compound & symmetry & case & functional & remark & electron work function [eV] \\
\hline
(100)-oriented WPt$_{3}$ surface & Pmmn, No. 59 & 4.5-Å-thick slab & DFT (r2SCAN) & - & 5.42 \\
(100)-oriented CaAuAl surface & P4/nmm, No. 129 & 10.7-Å-thick slab & MS-B86bl & - & 3.54 \\
(110)-oriented FeCu$_{8}$ surface & I4/mmm, No. 139 & 10.7-Å-thick slab & HSE12 & not the ground state & 4.25 \\
(010)-oriented Sc$_{4}$BBrCl$_{4}$ surface & C2/m, No. 12 & 7.1-Å-thick slab & r2SCAN+SOC & - & 2.71 \\